Calculated properties

Mg8Hg3BeSe12 in P1, (111) surface by r²SCAN -> surface energy per unit area 0.54 J/m²
monoclinic KCuTe2 in P21/c by HSE -> theoretical minimum direct band gap 1.58 eV
orthorhombic CoPdGe2 in Pmc21 by r²SCAN -> V/N 14.5 Å3/atom
tetragonal CsBeP in P4/nmm by r²SCAN -> minimum site-exchange energy of two unlike atoms 2.14 eV
monoclinic Mg16Hf7ZrO32 in C2/m by r²SCAN -> ΔE_f -3.23 eV/atom
monoclinic K2MoF5 in C2/c by r2SCAN+rVV10 -> largest atom-resolved magnetic moment 1.68 Bohr magnetons, net magnetization 0.00 T, magnetic energy difference ΔE = E_other − E_FM (lowest-energy other order) -5 meV per magnetic atom
cubic Ba2HoAsO6 in Fm-3m by r²SCAN (remark: 4f levels left out) -> theoretical band gap 4.20 eV
orthorhombic Ta3W in Immm by revTPSS -> volumetric mass density 17.67 g/cc, DOS at E_F 0.89 per eV per atom